Computed values

- thermal ALD of TiSi2 on Si/Ti-terminated C54-TiSi2(131) (axes a < b < c) from Ti(C6H6)2, then SiCl4, then H2, doses: 10 Pa for 2 s then 100 Pa for 10 s then 100 Pa for 10 s, with 5 s purges: a mean-field microkinetic model on rev-vdW-DF2 (worse than guessing on published processes) (remark: this model missed its lab check; the model has no sink for the precursor's carbon, so any that stays limits growth; self-limited growth, off the film's composition, with solid TiC favoured; not yet steady) net Si growth per cycle (300 °C) 0.00 atoms/nm², net Ti growth per cycle (300 °C) 0.17 atoms/nm²
- Ti5Si3-on-Ti5Si3(0001) thermal ALD (Si/Ti-terminated starting surface, Ti(CH3)Cl3 pulse, then SiH4 pulse, then H2 pulse), doses: 10 Pa for 2 s then 100 Pa for 10 s then 100 Pa for 10 s, with 5 s purges: a mean-field microkinetic model on r²SCAN+rVV10//rev-vdW-DF2 (worse than guessing on published processes) (remark: this model missed its lab check; growth from the precursor alone may be false; the model has no sink for the precursor's carbon, so any that stays limits growth; saturation is unsure, as dense layers rebuild the surface; no growth of Ti5Si3, with solid SiC favoured; that may be false, as this functional puts deposition too far uphill) net Si growth per cycle (300 °C) 0.00 atoms/nm², net Ti growth per cycle (300 °C) 0.00 atoms/nm², net Si growth per cycle (400 °C) 0.00 atoms/nm², net Ti growth per cycle (400 °C) 0.00 atoms/nm²